Computed values

[r²SCAN-D4/SMD//B3LYP-D4 with no outer waters] aqueous conversion of [Y(HO2)2(OH)(H2O)3] (distorted dodecahedral, singlet, ligand bound by 2 O and 2 OH, protonated at coordinated O ×2) to [Y(HO2)2(OH)(H2O)5] (capped square antiprismatic, singlet, ligand bound by 2 O and 1 OH, protonated at O and coordinated O), balanced by liquid water; ligand, in any protonation state: peroxide (remark: not checked against measurements): standard Gibbs energy change at 25 °C = 15.1 kJ mol⁻¹
[LC-ωPBE-D3(BJ)/SMD//B3LYP-D4 with no outer waters] aqueous conversion of [Hf(OH)2(H2O)6]²⁺ (dodecahedral, singlet) to [Hf(OH)2(H2O)4]²⁺ (octahedral, singlet), reaction balanced with liquid water (remark: not checked against measurements): standard Gibbs energy change at 25 °C = -21.2 kJ mol⁻¹
[r²SCAN-D4/SMD//B3LYP-D4 with no outer waters] aqueous reaction of the singlet octahedral complex [HfF3(OH)2(H2O)]⁻ to give the singlet trigonal-bipyramidal complex [HfF3(OH)2]⁻, reaction balanced with liquid water (remark: not checked against measurements): standard Gibbs energy change at 25 °C = 16.9 kJ mol⁻¹
[ωB97M-V/SMD//B3LYP-D4 with no outer waters] aqueous conversion of [Ce(H3SiO4)(H2O)7]³⁺ (square antiprismatic, singlet, ligand bound by 1 O, protonated at O ×3) to [Ce(H3SiO4)(H2O)6]³⁺ (capped octahedral, singlet, ligand bound by 1 O, protonated at O ×3), balanced by liquid water; ligand, in any protonation state: silicate (remark: not checked against measurements): standard Gibbs energy change at 25 °C = 13.8 kJ mol⁻¹